Computed values

baddeleyite-type HfO2, complex of a Ca-for-Hf substitution and a N-for-O substitution, charge +2, spin 1/2, on the O site with 3 Hf at a mean 2.08 Å, about C1 symmetry, nucleus: O with 1 N at 1.35 Å, 2 Hf at 2.17 to 2.55 Å and 1 Ca at 2.26 Å, 1.35 Å from the atom with the most spin; r²SCAN on HSE06 geometries (remark: in a test radical the isotropic part was over 25% off the all-electron value); ¹⁷O Fermi contact term: -24.6 MHz; ¹⁷O dipolar hyperfine coupling T (A∥ = a_iso + 2T): -28.6 MHz
corundum (Al2O3), complex of a Ge-for-Al substitution and a Si-for-Al substitution, charge +1, spin 1/2, about C1 symmetry, nucleus: O with 3 Al at 1.85 to 1.98 Å and 1 Ge at 1.95 Å, 1.95 Å from the atom with the most spin; PBEsol on HSE06 geometries (remark: this charge is never the stable one); ¹⁷O Fermi contact term: -136 MHz; ¹⁷O dipolar hyperfine coupling T (A∥ = a_iso + 2T): -19.9 MHz; ¹⁷O C_Q: 2.67 MHz; Voronoi spin population of the atom: 0.125 electrons